According to DFT (PBE), GeN₄O₂Si₂Ti (P1) (remark: doubtful: it includes the strain energy of another functional's geometry) has an energy of mixing from GeSiN2O and TiSiN2O in the Cm structure of 18.89 meV/atom.